Task: estimate the PBE0 result for AlScBaO4 [Imma].
Answer: calculated lowest direct band-gap energy E_dir 5.399 eV

Q: What does MACE-MPA-0 (machine-learned potential) give for Ni3In2Bi [P6/mmm] (+0.75% biaxial strain in the (0001) plane)?
A: The strain energy per atom is 1.005 meV/atom and the mean in-plane stress σ∥ (positive = tensile) is 1.162 GPa.